Relaxed structures from a DFT study of As on Ga's site near the interface of Al2O3 on cation-terminated In0.5Ga0.5As(001)

They can include metastable forms and reference structures, such as a clean host or a free molecule. Learned potentials proposed many of the starting structures, and made any amorphous part.

A periodic cell (Al58As49Ga27H2In28O98, charge +1, net moment 1 μB), relaxed in r2SCAN:
262
Lattice="11.849 0 0 0 11.7451 0 0.4268 0.5867 31.418" pbc="T T T"
In 6.541 5.633 0.013
In 0.477 0.117 0.054
Ga 9.108 3.137 0.096
O 7.89 10.602 0.133
Ga 2.67 3.312 0.236
In 11.444 6.61 0.269
In 6.146 0.069 0.454
Ga 8.989 9.283 0.847
Ga 2.926 9.174 0.858
As 4.401 4.744 1.514
As 7.666 1.814 1.661
As 10.274 4.715 1.659
As 7.554 7.469 1.746
As 1.7 1.666 1.828
As 1.567 7.468 1.828
As 10.567 10.784 1.888
As 4.443 10.633 2.009
In 0.069 3.223 3.112
In 5.943 3.274 3.073
Ga 9.04 0.371 3.224
Ga 3.129 6.085 3.185
Ga 8.906 6.076 3.241
In 6.023 8.966 3.278
In 0.105 9.116 3.31
Ga 3.027 0.349 3.396
As 1.71 4.639 4.63
As 7.656 10.543 4.625
As 4.481 1.805 4.717
As 10.331 1.849 4.713
As 7.543 4.631 4.693
As 4.357 7.598 4.731
As 10.318 7.577 4.673
As 1.707 10.545 4.794
In 6.059 0.251 6.13
In 0.121 6.13 6.112
Ga 8.983 9.078 6.129
In 11.909 0.314 6.153
Ga 3.057 3.219 6.156
Ga 8.945 3.233 6.187
In 6.004 6.143 6.165
Ga 3.053 9.081 6.231
As 7.618 1.725 7.644
As 1.684 1.759 7.624
As 4.399 4.685 7.631
As 10.344 4.702 7.617
As 1.67 7.603 7.646
As 7.604 7.64 7.615
As 4.438 10.567 7.639
As 10.329 10.553 7.608
Ga 3.049 0.283 9.087
Ga 8.988 0.252 9.11
In 6.015 3.215 9.088
In 11.921 3.208 9.098
Ga 3.045 6.138 9.096
Ga 8.985 6.174 9.074
In 6.021 9.094 9.116
In 11.912 9.089 9.09
As 4.406 1.76 10.545
As 7.614 4.714 10.529
As 10.32 1.747 10.58
As 1.656 4.707 10.554
As 4.422 7.59 10.554
As 10.338 7.621 10.586
As 1.65 10.57 10.55
As 7.599 10.568 10.591
Ga 8.894 3.196 12.04
Ga 3.051 3.25 11.981
Ga 8.913 9.04 12.04
Ga 3.024 9.064 11.956
In 11.951 0.326 12.066
In 6.092 0.408 12.062
In 6.039 6.144 12.054
In 11.926 6.143 12.08
As 4.421 10.54 13.315
As 1.718 1.819 13.48
As 10.337 4.633 13.52
As 4.431 4.656 13.482
As 1.734 7.598 13.508
As 10.396 10.442 13.487
As 7.719 1.734 13.571
As 7.673 7.543 13.573
In 6.024 9.137 14.811
Ga 3.099 11.983 14.77
In 6.016 3.142 14.929
In 11.995 3.262 15.022
Ga 3.1 6.121 14.952
Ga 9.043 6.026 15.098
In 11.897 8.883 15.058
As 9.812 11.156 15.807
As 1.597 10.706 16.203
As 7.433 10.871 16.227
As 4.51 1.489 16.329
As 4.53 7.617 16.374
As 10.417 1.679 16.517
As 7.591 4.542 16.524
As 1.784 4.728 16.502
As 10.366 7.429 16.683
Ga 2.906 9.079 17.412
Ga 8.712 9.123 17.501
Ga 3.096 2.931 17.645
In 6.407 6.463 17.814
Ga 8.803 2.865 18.002
In 0.464 0.526 18.051
O 1.536 8.018 18.146
In 6.046 0.481 18.342
In 0.491 6.21 18.327
O 7.361 8.182 18.423
O 1.659 2.155 18.607
O 7.853 1.513 18.926
O 4.367 3.35 18.948
H 9.704 3.689 18.961
O 2.82 10.046 19.085
O 8.748 10.205 19.097
O 3.391 6.038 19.509
O 4.295 0.739 19.614
Al 1.361 9.005 19.585
O 5.744 10.323 19.651
O 0.748 4.647 19.771
Al 4.601 4.856 19.799
O 6.091 5.847 19.802
Al 7.229 9.344 19.774
O 11.507 9.352 19.819
O 11.686 11.777 19.962
Al 1.176 2.982 20.088
Al 10.206 10.664 20.116
Al 4.037 10.818 20.151
O 11.805 6.977 20.461
Al 4.383 2.272 20.605
Al 8.038 1.491 20.759
O 11.487 2.522 20.816
O 6.293 2.212 20.892
O 2.282 8.335 20.94
Al 3.121 6.83 20.996
O 9.597 0.509 21.106
O 2.625 2.957 21.103
O 7.198 8.251 21.203
Al 0.481 5.537 21.257
Al 11.019 8.361 21.328
O 4.782 4.039 21.383
Al 6.223 6.739 21.37
O 9.597 9.557 21.389
O 8.59 3.117 21.488
Al 11.45 0.867 21.639
O 3.213 10.629 21.798
Al 10.319 3.305 21.945
Al 6.727 3.707 21.91
O 7.367 11.934 21.916
O 2.146 5.681 21.993
O 4.573 6.946 21.986
O 4.328 1.204 22.183
O 10.981 4.929 22.234
O 1.277 0.941 22.387
O 6.952 5.457 22.36
Al 3.088 4.102 22.452
O 9.917 7.411 22.463
Al 8.514 8.573 22.494
O 0.356 9.069 22.511
Al 2.175 9.258 22.465
Al 6.009 1.093 22.619
Al 9.004 11.507 22.807
Al 2.893 12.109 22.833
O 10.884 11.452 23.021
O 11.036 2.326 23.243
O 6.547 2.705 23.355
Al 10.299 6.052 23.493
O 1.625 3.764 23.612
O 2.901 8.113 23.632
O 4.184 4.765 23.702
O 8.579 9.978 23.667
Al 1.07 2.073 23.796
Al 3.83 6.575 23.813
O 7.629 7.701 23.828
Al 11.827 10.237 23.813
O 8.858 1.183 23.945
Al 7.293 6.003 24.049
O 1.815 10.349 24.059
O 8.973 5.188 24.238
O 6.196 0.469 24.379
O 2.82 1.299 24.364
O 11.779 6.377 24.436
Al 7.353 1.79 24.607
Al 1.204 5.123 24.736
O 5.311 6.821 24.733
Al 10.336 1.686 24.899
Al 8.199 8.949 25.096
Al 2.426 8.997 25.097
O 12.114 1.456 25.233
Al 5.065 4.654 25.246
O 6.824 4.791 25.249
O 11.043 9.564 25.233
O 2.655 5.955 25.256
O 6.379 9.552 25.391
O 9.496 7.57 25.55
Al 8.561 4.149 25.709
Al 11.428 7.781 25.705
O 10.262 3.365 25.778
Al 3.717 1.467 25.888
Al 5.42 8.168 25.896
Al 6.099 11.231 25.856
O 4.654 3.028 25.968
O 7.853 2.528 26.073
O 1.268 8.326 26.213
O 3.752 8.767 26.215
O 9.769 0.503 26.269
O 1.059 4.312 26.314
O 4.593 11.806 26.542
O 8.613 9.705 26.695
Al 10.306 10.512 26.698
Al 0.762 1.053 26.842
O 4.557 5.362 26.907
Al 2.645 5.111 27.025
O 11.163 6.572 27.049
O 2.416 1.494 27.128
Al 11.44 3.671 27.091
Al 9.398 6.655 27.054
O 6.594 7.477 27.082
O 12.116 11.179 27.062
O 6.967 12.055 27.207
O 8.75 5.042 27.256
Al 8.481 1.277 27.367
Al 2.622 8.102 27.596
Al 4.883 3.665 27.74
O 11.571 2.074 27.871
O 1.941 6.459 27.985
Al 7.649 8.839 28.034
Al 5.622 6.334 28.127
O 3.129 3.814 28.215
O 10.838 9.453 28.21
Al 12.13 6.21 28.447
O 4.188 7.565 28.405
O 6.074 9.716 28.441
Al 5.434 12.104 28.356
O 4.937 2.093 28.472
O 8.833 2.663 28.543
O 6.294 4.615 28.477
O 8.882 7.464 28.466
Al 12.227 10.418 28.619
Al 8.039 4.217 28.72
O 11.766 4.5 28.689
O 1.976 9.528 28.69
Al 3.103 1.957 28.761
O 9.252 12.044 28.816
Al 10.566 1.418 29.224
O 3.729 11.905 29.151
Al 5.21 8.569 29.431
Al 10.007 8.476 29.46
O 8.45 9.499 29.526
O 6.202 7.116 29.747
O 11.45 7.186 29.679
O 11.762 11.776 29.72
Al 3.038 10.475 29.764
Al 8.09 11.158 29.788
O 6.535 12.028 29.834
O 1.741 2.138 29.923
Al 0.651 3.54 30.02
O 8.342 4.749 30.437
O 10.906 2.679 30.573
O 4.194 9.382 30.588
H 4.147 3.26 30.692
O 1.497 4.653 31.076
O 10.472 8.813 31.183
O 2.149 10.779 31.252

A periodic cell (Al58As49Ga27H2In28O98, charge -2), relaxed in r2SCAN:
262
Lattice="11.849 0 0 0 11.7451 0 0.4268 0.5867 31.418" pbc="T T T"
In 6.532 5.636 0.03
In 0.489 0.103 0.1
Ga 9.089 3.127 0.088
O 7.872 10.589 0.142
Ga 2.684 3.304 0.255
In 11.421 6.606 0.283
In 6.125 0.06 0.466
Ga 2.921 9.162 0.871
Ga 8.969 9.269 0.865
As 4.392 4.738 1.503
As 7.65 1.81 1.646
As 10.253 4.698 1.649
As 7.534 7.461 1.749
As 1.693 1.67 1.836
As 1.551 7.459 1.82
As 10.554 10.766 1.884
As 4.427 10.623 2.016
In 11.889 3.207 3.129
In 5.923 3.26 3.081
Ga 9.02 0.355 3.218
Ga 3.101 6.066 3.186
Ga 8.883 6.06 3.246
In 6.001 8.95 3.296
In 0.085 9.098 3.326
Ga 3.003 0.335 3.407
As 1.69 4.619 4.616
As 7.64 10.53 4.605
As 4.461 1.784 4.707
As 10.306 1.815 4.702
As 7.518 4.617 4.684
As 4.333 7.569 4.716
As 10.297 7.55 4.662
As 1.685 10.534 4.791
In 6.021 0.213 6.129
In 0.088 6.095 6.116
Ga 8.957 9.06 6.122
In 11.877 0.286 6.179
Ga 3.029 3.195 6.155
Ga 8.91 3.195 6.177
In 5.97 6.118 6.18
Ga 3.028 9.056 6.226
As 1.662 1.737 7.615
As 7.577 1.689 7.612
As 4.372 4.642 7.622
As 10.321 4.639 7.584
As 1.646 7.574 7.612
As 7.575 7.629 7.588
As 4.412 10.527 7.628
As 10.295 10.514 7.603
Ga 8.958 6.131 9.02
Ga 3.008 0.241 9.092
Ga 8.928 0.222 9.103
In 5.964 3.15 9.089
In 11.881 3.159 9.12
Ga 3.009 6.109 9.077
In 11.89 9.04 9.088
In 6.003 9.08 9.136
As 1.628 4.68 10.534
As 7.595 4.666 10.453
As 10.33 7.516 10.516
As 4.382 7.555 10.522
As 1.602 10.54 10.534
As 4.378 1.685 10.552
As 10.276 1.687 10.552
As 7.604 10.513 10.597
Ga 2.976 9.027 11.936
Ga 2.97 3.171 11.959
Ga 8.865 3.187 12.001
In 5.995 6.065 11.982
Ga 9.043 8.997 12.021
In 6.089 0.364 12.09
In 11.906 6.102 12.098
In 11.732 11.854 12.095
As 4.384 10.478 13.298
As 1.489 1.78 13.352
As 4.367 4.613 13.429
As 7.672 7.44 13.43
As 10.331 4.581 13.53
As 1.648 7.626 13.524
As 7.778 1.699 13.558
As 10.092 10.491 13.597
Ga 2.897 11.974 14.568
In 6.059 9.018 14.732
In 6.134 3.24 14.819
Ga 3.046 6.097 14.883
Ga 9.018 6.043 15.037
In 11.744 9.033 14.963
In 11.825 3.084 15.131
As 7.646 10.878 15.718
As 4.413 1.546 15.966
As 1.556 10.714 16.187
As 4.482 7.56 16.299
As 10.233 1.425 16.419
As 1.778 4.623 16.405
As 7.668 4.553 16.545
As 10.297 7.521 16.652
As 5.439 11.262 16.875
Ga 2.917 9.109 17.354
Ga 8.574 9.298 17.384
Ga 3.114 2.855 17.603
In 6.424 6.51 17.725
In 0.339 0.611 17.944
Ga 9.135 2.89 17.994
In 0.454 6.183 18.121
O 1.57 7.963 18.127
O 7.223 8.329 18.344
O 1.678 2.139 18.608
In 6.197 0.76 18.915
O 4.391 3.279 18.935
H 9.759 3.917 18.992
O 8.128 1.635 19.066
O 2.814 9.994 19.093
O 8.696 10.254 19.113
O 3.445 5.99 19.507
Al 1.359 8.931 19.558
O 4.161 0.746 19.732
O 0.751 4.685 19.719
Al 4.666 4.817 19.735
O 6.137 5.835 19.761
Al 7.189 9.368 19.787
O 11.52 9.371 19.823
O 11.688 11.794 19.928
Al 1.175 3.021 20.037
O 5.724 10.323 19.998
Al 10.216 10.67 20.069
Al 3.994 10.788 20.172
O 11.844 7.044 20.488
Al 4.281 2.28 20.647
Al 8.21 1.54 20.844
O 6.315 2.132 20.837
O 11.527 2.538 20.852
O 2.311 8.324 20.95
Al 3.164 6.825 20.957
O 2.605 3.009 21.109
O 9.686 0.529 21.181
Al 0.51 5.581 21.194
O 7.273 8.203 21.177
O 4.839 4.008 21.348
Al 6.256 6.724 21.319
Al 11.044 8.398 21.332
O 9.626 9.612 21.415
Al 11.511 0.84 21.585
O 8.63 3.16 21.564
O 3.188 10.643 21.843
Al 6.729 3.702 21.871
O 7.451 11.967 21.938
Al 10.377 3.336 21.975
O 2.173 5.7 21.981
O 4.61 6.953 21.971
O 11.036 4.965 22.218
O 4.335 1.252 22.25
O 6.975 5.447 22.335
O 1.297 0.97 22.401
Al 3.074 4.133 22.455
O 9.94 7.44 22.478
Al 8.533 8.582 22.483
O 0.375 9.087 22.537
Al 2.185 9.255 22.462
Al 6.033 1.068 22.592
Al 9.08 11.489 22.82
Al 2.902 12.123 22.859
O 10.947 11.487 23.079
O 11.062 2.412 23.317
O 6.57 2.687 23.305
Al 10.344 6.065 23.471
O 1.65 3.78 23.632
O 2.917 8.12 23.641
O 4.205 4.785 23.672
O 8.603 9.972 23.682
Al 1.063 2.096 23.806
Al 3.852 6.592 23.762
O 7.636 7.697 23.826
Al 11.862 10.245 23.845
O 8.903 1.174 23.958
Al 7.361 5.984 24.004
O 1.829 10.351 24.107
O 9.023 5.188 24.229
O 6.229 0.464 24.367
O 2.814 1.307 24.393
O 11.795 6.39 24.455
Al 7.386 1.79 24.564
Al 1.216 5.131 24.746
O 5.286 6.818 24.752
Al 10.358 1.702 24.918
Al 8.208 8.943 25.095
Al 2.438 8.992 25.108
Al 5.07 4.73 25.237
O 6.842 4.811 25.218
O 12.132 1.477 25.261
O 2.673 5.946 25.26
O 11.056 9.565 25.254
O 6.383 9.556 25.39
O 9.5 7.578 25.562
Al 8.57 4.156 25.712
Al 11.434 7.783 25.719
O 10.262 3.372 25.827
Al 3.734 1.5 25.893
Al 5.424 8.172 25.895
Al 6.123 11.244 25.851
O 7.854 2.533 26.037
O 4.653 3.078 25.956
O 1.28 8.32 26.228
O 3.761 8.773 26.234
O 9.785 0.514 26.295
O 1.062 4.321 26.327
O 4.618 11.833 26.534
O 8.617 9.714 26.692
Al 10.313 10.519 26.701
Al 0.791 1.055 26.854
O 4.563 5.392 26.918
Al 2.654 5.121 27.024
O 2.439 1.509 27.141
Al 11.456 3.665 27.113
O 11.164 6.575 27.064
Al 9.399 6.665 27.063
O 6.592 7.491 27.089
O 12.14 11.182 27.071
O 6.989 12.059 27.212
O 8.722 5.069 27.252
Al 8.487 1.307 27.374
Al 2.633 8.103 27.609
Al 4.886 3.687 27.729
O 11.589 2.065 27.889
O 1.946 6.461 27.994
Al 7.649 8.859 28.032
Al 5.619 6.357 28.143
O 3.138 3.83 28.218
O 10.847 9.459 28.21
O 4.188 7.574 28.43
O 6.07 9.727 28.436
Al 5.451 12.119 28.352
O 4.949 2.108 28.453
O 8.749 2.693 28.52
O 6.275 4.643 28.491
Al 12.135 6.21 28.459
O 8.881 7.481 28.471
Al 0.402 10.402 28.618
Al 8.013 4.248 28.723
O 11.771 4.5 28.704
O 1.999 9.53 28.696
Al 3.119 1.973 28.775
O 9.272 12.085 28.848
O 3.749 11.916 29.153
Al 10.647 1.363 29.255
Al 5.221 8.584 29.441
Al 10.007 8.488 29.462
O 8.46 9.532 29.504
O 11.459 7.202 29.679
O 11.802 11.742 29.735
O 6.217 7.139 29.752
Al 3.057 10.489 29.774
Al 8.101 11.186 29.8
O 6.54 12.041 29.832
O 1.735 2.126 29.913
Al 0.657 3.531 30.036
O 8.34 4.769 30.431
O 10.91 2.662 30.565
O 4.209 9.396 30.595
H 4.123 3.207 30.691
O 1.515 4.647 31.07
O 10.45 8.809 31.183
O 2.159 10.777 31.253

A periodic cell (Al58As49Ga27H2In28O98, charge -1, net moment 1 μB), relaxed in r2SCAN:
262
Lattice="11.849 0 0 0 11.7451 0 0.4268 0.5867 31.418" pbc="T T T"
In 6.533 5.631 0.022
In 0.482 0.105 0.085
Ga 9.091 3.125 0.091
O 7.87 10.586 0.14
Ga 2.68 3.3 0.247
In 11.426 6.601 0.279
In 6.125 0.057 0.462
Ga 2.918 9.16 0.864
Ga 8.971 9.267 0.858
As 4.394 4.732 1.5
As 7.653 1.802 1.647
As 10.258 4.696 1.65
As 7.538 7.455 1.744
As 1.693 1.662 1.829
As 1.554 7.454 1.818
As 10.555 10.763 1.879
As 4.428 10.617 2.012
In 0.045 3.201 3.118
In 5.926 3.254 3.071
Ga 9.023 0.348 3.213
Ga 3.106 6.061 3.178
Ga 8.886 6.056 3.239
In 6.003 8.942 3.282
In 0.086 9.094 3.315
Ga 3.005 0.329 3.398
As 1.696 4.611 4.613
As 7.644 10.516 4.602
As 4.465 1.778 4.7
As 10.311 1.811 4.697
As 7.524 4.609 4.678
As 10.301 7.546 4.659
As 4.339 7.563 4.712
As 1.687 10.525 4.785
In 6.026 0.205 6.11
Ga 3.037 3.188 6.144
In 0.095 6.091 6.101
Ga 8.961 9.048 6.119
In 11.879 0.279 6.163
Ga 8.919 3.193 6.166
In 5.976 6.108 6.164
Ga 3.031 9.048 6.212
As 1.668 1.727 7.604
As 7.579 1.687 7.599
As 4.38 4.638 7.619
As 10.331 4.637 7.582
As 1.652 7.565 7.607
As 7.583 7.602 7.591
As 4.42 10.519 7.615
As 10.296 10.512 7.598
Ga 8.969 6.112 9.029
Ga 3.015 0.23 9.066
Ga 8.927 0.227 9.081
In 5.978 3.147 9.075
In 11.905 3.167 9.099
Ga 3.017 6.104 9.068
In 11.891 9.032 9.067
In 6 9.055 9.109
As 4.37 1.697 10.533
As 10.306 1.678 10.529
As 7.603 4.639 10.483
As 1.644 4.678 10.538
As 4.389 7.542 10.523
As 10.337 7.516 10.517
As 1.618 10.523 10.51
As 7.609 10.494 10.565
Ga 2.964 9.005 11.925
In 6.016 0.261 12.014
Ga 2.98 3.172 11.97
Ga 8.969 3.187 11.991
In 6.007 6.068 11.991
Ga 9.045 9.009 12.006
In 11.91 6.099 12.088
In 11.781 11.859 12.058
As 4.343 10.459 13.31
As 1.485 1.8 13.354
As 7.598 1.776 13.439
As 4.38 4.619 13.446
As 7.674 7.467 13.427
As 10.342 4.595 13.55
As 1.629 7.629 13.528
As 10.107 10.538 13.545
Ga 2.88 11.99 14.563
In 6.051 9.033 14.732
Ga 3.033 6.109 14.911
In 6.096 3.281 14.955
Ga 9.01 6.078 15.033
In 11.73 9.072 14.976
In 11.837 3.103 15.153
As 7.598 10.929 15.708
As 4.38 1.55 15.988
As 1.553 10.733 16.192
As 4.481 7.577 16.301
As 10.227 1.44 16.41
As 1.757 4.657 16.438
As 7.701 4.589 16.577
As 10.284 7.56 16.647
As 5.425 11.281 16.895
Ga 2.919 9.125 17.355
Ga 8.569 9.347 17.379
Ga 3.094 2.879 17.624
In 6.417 6.539 17.742
In 0.328 0.623 17.954
Ga 9.155 2.879 18.024
O 1.564 7.995 18.124
In 0.44 6.224 18.188
O 7.215 8.369 18.327
O 1.662 2.148 18.613
In 6.198 0.76 18.946
O 4.385 3.295 18.932
H 9.773 3.925 19.002
O 8.135 1.634 19.073
O 2.827 10.013 19.089
O 8.697 10.28 19.102
O 3.435 6 19.505
Al 1.37 8.972 19.556
O 4.152 0.761 19.727
O 0.749 4.685 19.73
Al 4.658 4.829 19.741
O 6.127 5.853 19.758
Al 7.195 9.384 19.793
O 11.527 9.382 19.823
O 11.681 11.808 19.927
O 5.734 10.354 19.997
Al 1.167 3.021 20.052
Al 10.216 10.68 20.076
Al 3.996 10.806 20.182
O 11.812 7.025 20.456
Al 4.28 2.288 20.656
O 6.311 2.133 20.83
Al 8.208 1.543 20.856
O 11.514 2.544 20.852
O 2.296 8.328 20.942
Al 3.154 6.831 20.96
O 2.605 3.014 21.113
O 9.68 0.526 21.186
Al 0.497 5.581 21.205
O 7.266 8.21 21.169
O 4.842 4.012 21.345
Al 6.249 6.732 21.326
Al 11.038 8.394 21.321
O 9.615 9.599 21.392
Al 11.501 0.852 21.603
O 8.625 3.164 21.567
O 3.183 10.642 21.839
Al 6.724 3.706 21.877
O 7.445 11.969 21.94
Al 10.37 3.341 21.985
O 2.16 5.706 21.981
O 4.601 6.956 21.969
O 4.333 1.244 22.248
O 11.027 4.969 22.23
O 6.967 5.452 22.335
O 1.296 0.973 22.399
Al 3.059 4.138 22.463
O 9.939 7.439 22.472
Al 8.531 8.58 22.479
O 0.367 9.079 22.53
Al 2.177 9.255 22.463
Al 6.028 1.062 22.605
Al 9.072 11.496 22.832
Al 2.896 12.119 22.862
O 10.941 11.48 23.076
O 11.06 2.395 23.307
O 6.564 2.685 23.306
Al 10.332 6.074 23.484
O 1.64 3.782 23.633
O 2.912 8.119 23.637
O 4.201 4.785 23.669
O 8.605 9.971 23.675
Al 1.065 2.094 23.811
Al 3.85 6.593 23.771
O 7.636 7.699 23.818
Al 11.854 10.237 23.842
O 8.896 1.182 23.961
Al 7.342 5.99 24.01
O 1.824 10.349 24.096
O 9.01 5.189 24.228
O 6.226 0.463 24.372
O 2.811 1.307 24.393
O 11.793 6.394 24.455
Al 7.378 1.794 24.574
O 5.296 6.82 24.744
Al 1.211 5.135 24.75
Al 10.356 1.701 24.92
Al 8.208 8.943 25.093
Al 2.437 8.993 25.106
Al 5.065 4.714 25.236
O 6.835 4.802 25.217
O 12.129 1.477 25.262
O 2.674 5.947 25.258
O 11.053 9.562 25.253
O 6.385 9.554 25.387
O 9.499 7.571 25.554
Al 8.567 4.155 25.709
Al 11.435 7.784 25.721
O 10.261 3.373 25.816
Al 3.728 1.493 25.896
Al 5.425 8.171 25.895
Al 6.118 11.239 25.854
O 7.851 2.534 26.048
O 4.65 3.069 25.955
O 1.28 8.322 26.224
O 3.761 8.771 26.227
O 9.781 0.511 26.29
O 1.061 4.323 26.328
O 4.612 11.826 26.534
O 8.618 9.709 26.691
Al 10.312 10.518 26.704
Al 0.784 1.055 26.858
O 4.564 5.386 26.913
Al 2.654 5.119 27.027
O 2.434 1.506 27.142
Al 11.451 3.667 27.11
O 11.163 6.575 27.061
Al 9.399 6.662 27.059
O 6.596 7.485 27.085
O 12.134 11.181 27.07
O 6.984 12.057 27.21
O 8.727 5.062 27.251
Al 8.485 1.298 27.372
Al 2.632 8.104 27.607
Al 4.888 3.682 27.729
O 11.584 2.069 27.887
O 1.946 6.462 27.992
Al 7.651 8.852 28.031
Al 5.623 6.35 28.138
O 3.14 3.827 28.218
O 10.846 9.457 28.21
O 4.191 7.571 28.421
O 6.073 9.722 28.435
Al 5.447 12.116 28.353
O 4.948 2.104 28.452
O 8.783 2.685 28.525
O 6.283 4.634 28.485
Al 12.135 6.21 28.456
O 8.882 7.475 28.468
Al 0.396 10.408 28.62
Al 8.023 4.237 28.721
O 11.768 4.501 28.703
O 1.994 9.532 28.692
Al 3.117 1.972 28.775
O 9.263 12.071 28.839
Al 10.618 1.382 29.246
O 3.746 11.915 29.154
Al 5.219 8.579 29.437
Al 10.008 8.483 29.461
O 8.459 9.521 29.509
O 6.215 7.132 29.748
O 11.458 7.198 29.678
O 11.786 11.754 29.729
Al 3.053 10.487 29.769
Al 8.095 11.175 29.797
O 6.538 12.037 29.831
O 1.736 2.129 29.915
Al 0.653 3.532 30.032
O 8.339 4.76 30.432
O 10.907 2.666 30.569
O 4.205 9.392 30.59
H 4.129 3.21 30.689
O 1.511 4.646 31.071
O 10.454 8.805 31.184
O 2.154 10.774 31.249
